Simulation summary

At the r²SCAN+rVV10, with independent particles level, As₄BeCdSn₂ (I-42m) (gap: own, wavelength: 365, period: 100, width: 30, height: 150) shows a Re(ñ) of the film at 365 nm of 4.04 and a k_film(365 nm) of 1.65.
At the PBEsol, with independent particles level, Ti3InN (Pm-3m) (gap: HSE06, wavelength: 365, period: 100, width: 30, height: 150) shows a Re(ñ) of the film at 365 nm of 2.27 and a k_film(365 nm) of 2.39.
At the r²SCAN+rVV10 with the gap of G0W0@r²SCAN, with independent particles level, Bi₂Ca₄O (I4/mmm) (gap: G0W0, wavelength: 365, period: 100, width: 30, height: 150) shows a Re(ñ) of the film at 365 nm of 3.63 and a k_film(365 nm) of 1.09.
According to r²SCAN with the gap of HSE06, with independent particles, ordered ZnSnSb₁.₅As₀.₅ (C2) (gap: HSE06, wavelength: 365, period: 100, width: 30, height: 250) has a Re(ñ) of the film at 365 nm of 3.78 and a k_film(365 nm) of 2.07.
At the r²SCAN, with independent particles level, Ag2TeO3 (P21/c) (gap: own, wavelength: 365, pitch: 164, height: 292) shows a Re(ñ) of the film at 365 nm of 2.88 and a k_film(365 nm) of 0.86.
At the r²SCAN+U, with independent particles level, FeMoO₇V (P-1) (gap: own, wavelength: 365, period: 100, width: 30, height: 150) shows a Re(ñ) of the film at 365 nm of 2.79 and a k_film(365 nm) of 0.50.
At the r²SCAN+rVV10 with the gap of HSE06, with independent particles level, O₆Pb₂SbY (C2/c) (gap: HSE06, wavelength: 365, pitch: 164, height: 252) shows a Re(ñ) of the film at 365 nm of 2.47 and a k_film(365 nm) of 0.00.
At the r²SCAN, with independent particles level, Heusler Co₂HfSn (gap: HSE06, wavelength: 365, period: 100, width: 30, height: 180) shows a Re(ñ) of the film at 365 nm of 3.95 and a k_film(365 nm) of 2.84.
According to r²SCAN, with independent particles, AlNi₃O₆ (P2₁/m) (gap: own, wavelength: 365, period: 100, width: 30, height: 150) has a Re(ñ) of the film at 365 nm of 2.28 and a k_film(365 nm) of 1.49.
According to r²SCAN+U, with independent particles, Au2V2O7 (C2/c) (gap: own, wavelength: 365, period: 100, width: 30, height: 150) has a Re(ñ) of the film at 365 nm of 2.60 and a k_film(365 nm) of 0.62.
At the r²SCAN, with independent particles level, Al₂MnSi (P4₂/mnm) (gap: own, wavelength: 365, period: 100, width: 30, height: 250) shows a Re(ñ) of the film at 365 nm of 3.95 and a k_film(365 nm) of 2.27.
According to r²SCAN+U with the gap of VASP's G0W0@r²SCAN, with independent particles, BMnO₃ (C2/c) (gap: G0W0, wavelength: 365, period: 100, width: 30, height: 150) has a Re(ñ) of the film at 365 nm of 1.86 and a k_film(365 nm) of 0.66.